First-principles data

According to PBEsol, MgCdPbHgSe4 [No. 82] (remark: doubtful: the cell and its end members may not have kept one structure) has a mixing energy relative to MgCd2HgSe4 and MgPb2HgSe4 in the I-42m structure of 4.102 meV atom⁻¹.